Simulation summary

hybrid DFT (HSE06) run on Bi₂O₂Te (space group I4/mmm) finished: volume = 20.1 Å³ per atom
DFT (PBEsol) run on InAl4N5 (space group I-4m2) finished: electron effective mass = 0.27 electron masses
DFT (PBEsol) run on ZnSrSi₂N₄ (space group I-4) finished: volume = 11.7 Å³ per atom
DFT (PBEsol) run on ZnGaPdLa (space group R3m) finished: elastic Debye temperature = 230.9 K